Simulation summary

crystal	space group	theory	remark	ΔE_mix vs. Cmcm CsPbBr3 and Cmcm KPbBr3 [meV/atom]
CsKPb2Br6	Amm2	HSE12	doubtful: it includes the strain energy of another functional's geometry	0.501